Calculated properties

[hybrid DFT (HSE06)] BN in F-43m, Ni on B's site, charge +1, spin 1, about Cs symmetry, nucleus: N with 3 B at 1.55 to 1.56 Å and 1 Ni at 1.77 Å, 1.77 Å from the atom with the most spin: atomic p spin population ρp (PAW sphere) = -0.076 electrons
[PBEsol ΔSCF on r2SCAN+rVV10 geometries] fluorinated monoclinic HfO2(001), with 7.6 bridging F per nm², surface Hf atom (bonded to 4 O and 2 F, and to O of the adsorbate; 1.0 Å below the adsorbate-free surface's top heavy atom) beside intact adsorbed H2O, coverage 0.95 per nm² (remark: its lab check passed, but had no case like this; one of several forms of this termination; the surface is metastable, as it has a lower form; its calibration, in a metal, may not carry over; less sure for a transition metal in a compound): EB(Hf 4f7/2) (adsorbate-free surface E_vac = 0, calibrated to one experimental line) = 22.35 eV
[r2SCAN+rVV10//rev-vdW-DF2] reaction Rh(EtCp)(chd)* + O* → Rh(cyclo[CH2CHCHCHCHCH])(EtCp)* + OH* on Rh(211) precovered with 7.9 O per nm², 1.78 nm² cell, chd: 1,3-cyclohexadiene (remark: the same calculation in rev-vdW-DF2 missed its lab check on clean surfaces' barriers; the layer rearranges into a higher form than its reference, and a lower one may exist; an adsorbate's ring lies on the surface, and has nearly left its metal; the surface itself rearranges; the barrier may be too low, as DFT didn't follow the whole path; the slab's lower magnetic state isn't used): Ea relative to separately adsorbed reactants = 0.57 eV
[HSE06 on r2SCAN+rVV10 geometries] La,Mo-codoped polar orthorhombic Hf₀.₅Zr₀.₅O₂ (Pca2₁) with 12.5% La and 6.25% Mo on the cation sites, stress-free, Hf₁₃Zr₁₃La₄Mo₂O₆₄ SQS supercell, one configuration (remark: not checked against measurements): computed bandgap energy (counting any defect levels) = 3.18 eV
[r2SCAN+rVV10//rev-vdW-DF2] reaction Pt(CH2CHCH2)2* → Pt(CH2CHCH2)* + CH2CHCH2* on Si-terminated PtSi(011) (axes b < a < c) precovered with 2.5 H per nm², A = 1.58 nm² (remark: the same calculation in rev-vdW-DF2 missed its lab check on clean surfaces' barriers; the saddle is mainly another motion than the bond's breaking): activation energy from the adsorbed reactant = 0.48 eV, Ea,app (from the gas-phase reactant) = -3.85 eV, transition-state destabilisation relative to the clean surface, both energies referenced to the gas (positive = less stable) = 0.03 eV
[r2SCAN molecular dynamics] WS₂, W recoil, 2H polytype, 6 S bonds, 150-atom cell, 0 K, lattice relaxed with r2SCAN+rVV10, recoil direction [-1 0.52 0.48 0.11], 36° from a bond, straight path passing 0.9 Å from the W atom 3.0 Å ahead, single trajectory, initial kinetic energy 35.7 eV: excess potential energy over the defect-free crystal at t = 8.61 fs = 3.49 eV, excess potential energy over the defect-free crystal at t = 12.54 fs = 6.44 eV, excess potential energy over the defect-free crystal at t = 18.97 fs = 9.82 eV, excess potential energy over the defect-free crystal at t = 27.6 fs = 14.51 eV, excess potential energy over the defect-free crystal at t = 42.9 fs = 16.78 eV, excess potential energy over the defect-free crystal at t = 62.16 fs = 20.61 eV
[RPBE//rev-vdW-DF2] CH₃CH₂I/Ru(0001) with 2.5 acac nm⁻² preadsorbed, 1.59 nm² cell, acac: acetylacetonate (remark: the same calculation in rev-vdW-DF2 missed its lab check on clean surfaces): binding energy to the surface (negative if bound) = 0.74 eV
[PBE0-D3(BJ) on r2SCAN+rVV10 geometries] amorphous-phase Ga₂O₃, one triplet O2 molecule, most stable location in one simulation box, center-to-nearest-atom distance in undisturbed glass: 2.37 Å, shortest O···O contact: 2.39 Å (remark: not checked against measurements; a learned potential made the glass; the search can miss sites where the gas takes an electron or reacts): incorporation energy relative to the isolated gas species (negative if bound) = 0.83 eV
[r2SCAN+rVV10 on r2SCAN geometries] Cu in Fm-3m, cleavage through a sheet of S on Cu sites in the (111) plane, 9.04 S per nm² or 1 per 2 primitive cells of the plane, neutral cell, cut between atomic planes 2.06 Å apart (remark: not checked against measurements): change in rigid work of separation per S atom relative to the pure crystal = -1.31 eV, ideal cleavage strength (rigid separation, estimated at the opening where the r2SCAN stress peaks) = 10.8 GPa, relative change in peak traction compared with the pure crystal, estimated at the r2SCAN peak opening = -55.1 %
[a mean-field microkinetic model on r2SCAN+rVV10//rev-vdW-DF2 (worse than guessing on published processes)] thermal NiAl ALD on Al-terminated NiAl(100) with the nickel amidinate Ni(iPr-amd)2 as precursor and Al(CH₃)₃ as the subsequent co-reactant, doses: 10 Pa for 2 s then 100 Pa for 10 s, with 5 s purges, iPr-amd: N,N'-diisopropylacetamidinate (remark: this model missed its lab check; the model has no sink for the precursor's carbon, so any that stays limits growth; no growth of NiAl, with solid C favoured; that may be false, as this functional puts deposition too far uphill; the co-reactant alone keeps depositing its own metal): net areal density of Al atoms added per cycle at 300 °C = 0.77 atoms/nm², net areal density of Ni atoms added per cycle at 300 °C = 0.00 atoms/nm²
[rev-vdW-DF2] H abstraction from adsorbed SiH₃OC(CH₃)(CHC(CH₃)(O)), giving SiH₂OC(CH₃)(CHC(CH₃)(O))* + H*, on Ir(100) (remark: this method missed its lab check; it probably has a faster way to split; the saddle is mainly another motion than the bond's breaking): Ea,app (from the gas-phase reactant) = -1.94 eV
[RPBE//rev-vdW-DF2] balanced reaction 5 Mo(CO)₆ + 6 SiH₃Cl → Mo₅Si₃ + 3 SiCl₂ + 30 CO + 9 H₂ (solid Mo₅Si₃, all other species gaseous) (remark: this method missed its lab check, putting depositions too far uphill): reaction energy (electronic) = 23.50 eV, Gibbs free energy of reaction at 200 °C and 1 bar partial pressure of each gas = 1.07 eV, Gibbs free energy of reaction at 300 °C and 1 bar partial pressure of each gas = -3.17 eV, Gibbs free energy of reaction at 400 °C and 1 bar partial pressure of each gas = -7.37 eV
[ωB97M-V//ωB97X-D3(BJ)] gas-phase ligand-exchange reaction NbHCl₄ + SiH₄ → NbH₂Cl₃ + SiH₃Cl (remark: not checked against measurements): singlet TS enthalpy relative to isolated reactants (T = 298 K) = 79.2 kJ mol⁻¹
[LAK on r2SCAN geometries] amorphous In-Ga-O with In:Ga = 1:2, O atom (bonded to 2 In and 1 Ga; 2.36 Å from the defect) at an O vacancy (charge +2; the missing O was bonded to 2 In and 1 Ga; nearest metals Ga at 2.0 Å, In at 2.1 Å, In at 2.5 Å, In at 3.0 Å and In at 3.2 Å) (remark: such values missed their lab check; a learned potential made the glass): ¹⁷O C_Q = 5.42 MHz
[CCSD(T)//ωB97X-D3(BJ)] gas-phase dissociative electron attachment e⁻ + SiF3(OtBu) → SiF2(OtBu) + F⁻ (remark: not checked against measurements): thermochemical onset at 0 K = 3.78 eV
[harmonic transition-state theory on optB88-vdW//rev-vdW-DF2] dissociation of adsorbed SiCl₄ into SiCl₃* and Cl* on Si-terminated TiSi₂(111) (C54 structure) bearing 10.3 Cl atoms per nm², A = 1.36 nm² (remark: the same calculation in rev-vdW-DF2 missed its lab check on clean surfaces' barriers; the layer has a lower arrangement that the search missed; the barrier may be too high, as the path starts above the reactants' lowest state; the surface itself rearranges; counts from the reactant's rearranged layer; the top may be too high, as its layer is in a higher form than the reactant's; may include a further rebuilding of the surface; the barrier may be too low, as DFT didn't follow the whole path; may be too fast, as any rise to the separated fragments isn't counted): log₁₀ of the reaction probability per gas-surface collision at 300 °C, without blocking by the layer = -17.1